Calculated properties

1. OsCu5AgBe3 (space group P4mm): DFT (LDA) formation enthalpy 0.0 eV atom⁻¹
2. Ba5Zr2Ti2WN10 (space group P4, #75): r2SCAN+rVV10 magnetic moment per atom 0.0 μ_B/atom
3. RbZnIn2P3 (space group P42/mmc, #131), temperature: 300: DFT-HSE06 c-axis κ_l at T = 300 K obtained by solving the BTE at the HSE06 level 1.21 W/(m·K)
4. beta-HfMo2O8 (space group C2/c, #15): DFT-HSE06 κ_ph at 300 K along the most thermally conductive direction, from the BTE at the HSE06 level 3.03 W/(m·K)
5. FeTi2NbO8 (space group Amm2, #38): r2SCAN+U shear elastic modulus 103 GPa, tensile modulus 266 GPa
6. HfBeGe (space group P-6m2, #187): DFT-PBEsol V/N 14 Å³/atom
7. Zr4TiSnO12 (space group P21, #4): DFT-r2SCAN magnetic moment per atom 0.0 μ_B/atom
8. NiCuAl2 (space group P4/mmm, #123): DFT-PBEsol shear elastic modulus 73 GPa, tensile modulus 189 GPa
9. Cu2AsO4 (space group P-1): r2SCAN+U shear elastic modulus 33 GPa, tensile modulus 86 GPa
10. PtBe4Al (space group F-43m): DFT-r2SCAN bulk modulus K 166 GPa
11. SrW2O6 (space group P1): r2SCAN+U formation enthalpy -2.5 eV atom⁻¹
12. NdYO2(O2) (space group Cm, #8): DFT-r2SCAN bulk modulus K 148 GPa
13. Ca3Sc4Bi4 (space group Immm): DFT-r2SCAN formation enthalpy -0.7 eV atom⁻¹
14. LiGaSn2N4 (space group I-42m, #121): DFT-HSE06 calculated electronic band gap 1.9 eV
15. CoFe3Rh8O16 (space group P-4m2): r2SCAN+U shear elastic modulus 54 GPa, tensile modulus 147 GPa
16. (0001)-oriented ZrBr2 surface (space group P63/mmc, #194): r2SCAN+rVV10 IP 3.9 eV